## bimolecular oxidative-addition reaction between Pt(CH<sub>3</sub>)<sub>2</sub>(CO)<sub>2</sub>(g) and SiH<sub>4</sub>(g) producing PtH(SiH<sub>3</sub>)(CH<sub>3</sub>)<sub>2</sub>(CO)<sub>2</sub>(g)
ωB97X-D3(BJ) results
q<sub>Hirshfeld</sub>(Pt) in the product: 0.32 e

## gas-phase oxidative addition Pt(CH3)2(cod) + SiH2Cl2 → PtH(SiHCl2)(CH3)2(cod), cod: 1,5-cyclooctadiene
ωB97X-D3(BJ) results
q<sub>Hirshfeld</sub>(Pt) in the product: 0.38 e

## the gas-phase oxidative addition PtCl2(CO)2 + CH4 → PtH(CH3)Cl2(CO)2
ωB97X-D3(BJ) results
q<sub>Hirshfeld</sub>(Pt) in the product: 0.42 e

## bimolecular oxidative-addition reaction between Pt(CH<sub>3</sub>)<sub>2</sub>(CO)<sub>2</sub>(g) and H<sub>2</sub>(g) producing PtH<sub>2</sub>(CH<sub>3</sub>)<sub>2</sub>(CO)<sub>2</sub>(g)
ωB97X-D3(BJ) results
q<sub>Hirshfeld</sub>(Pt) in the product: 0.35 e

## bimolecular oxidative-addition reaction between Pt(CH<sub>2</sub>CHCH<sub>2</sub>)<sub>2</sub>(g) and NH<sub>3</sub>(g) producing PtH(CH<sub>2</sub>CHCH<sub>2</sub>)<sub>2</sub>(NH<sub>2</sub>)(g)
ωB97X-D3(BJ) results
q<sub>Hirshfeld</sub>(Pt) in the product: 0.47 e

## insertion channel of the gas-phase SiCl2 + PtCl2(CO)2 reaction leading to Pt(SiCl3)Cl(CO)2
ωB97X-D3(BJ) results
q<sub>Hirshfeld</sub>(Pt) in the product: 0.21 e
q<sub>Hirshfeld</sub>(Si) in the product: 0.19 e

## bimolecular oxidative-addition reaction between Pt(CH<sub>3</sub>)<sub>2</sub>(CO)(g) and H<sub>2</sub>(g) producing PtH<sub>2</sub>(CH<sub>3</sub>)<sub>2</sub>(CO)(g)
ωB97X-D3(BJ) results
remark: a species has a lower, rearranged form; a species is a high-lying triplet, not what would really form
q<sub>Hirshfeld</sub>(Pt) in the product: 0.31 e

## the gas-phase oxidative addition Pt(acac)2 + NH3 → PtH(acac)2(NH2), acac: acetylacetonate
ωB97X-D3(BJ) results
remark: a species has a lower, rearranged form
q<sub>Hirshfeld</sub>(Pt) in the product: 0.59 e